{"formula": "tetragonal BVO4", "sg": "I-4", "xc": "SCAN", "volume [Å^3/atom]": 14.2}
{"formula": "orthorhombic Ti3HfCN", "sg": "Amm2", "xc": "PBEsol", "volume [Å^3/atom]": 13.2}